Computed values

amorphous SiO2 with 4.1 OH per nm², surface O atom (bonded to H and Si, and to Ti of the adsorbate; donating an H bond to O; 0.6 Å below the adsorbate-free surface's top heavy atom) beside intact adsorbed TiF4, coverage 0.69 per nm²
functional: r²SCAN on r²SCAN+rVV10 geometries
remark: one small patch, and a learned potential made the glass; the surface is metastable, as it has a lower form
Bader charge of O (ground state): -1.51 e
Bader charge of O (with the core hole, counting its charge): -0.88 e

monoclinic hafnium dioxide in No. 14, N_i defect, charge state +3
functional: DFT (r2SCAN)
Bader charge of O (mean over 2 atoms 1.3 Å from the defect's centre): -0.74 e
Bader charge of O (one atom 2.4 Å from the defect's centre): -1.32 e
Bader charge of Hf (one atom 2.5 Å from the defect's centre): 2.67 e
Bader charge of O (mean over 2 atoms 2.5 Å from the defect's centre): -1.27 e
Bader charge of Hf (one atom 2.7 Å from the defect's centre): 2.59 e
Bader charge of O (one atom 2.7 Å from the defect's centre): -1.36 e

alpha-aluminium oxide in No. 167, P_Al defect, charge state -2
functional: DFT (r2SCAN)
Bader charge of O (mean over 3 atoms 1.9 Å from the defect's centre): -1.58 e
Bader charge of Al (one atom 2.5 Å from the defect's centre): 2.46 e
Bader charge of O (mean over 6 atoms 2.8 Å from the defect's centre): -1.66 e
Bader charge of Al (mean over 5 atoms 3.0 Å from the defect's centre): 2.51 e
Bader charge of Al (one atom 3.3 Å from the defect's centre): 2.52 e
Bader charge of O (mean over 3 atoms 4.6 Å from the defect's centre): -1.66 e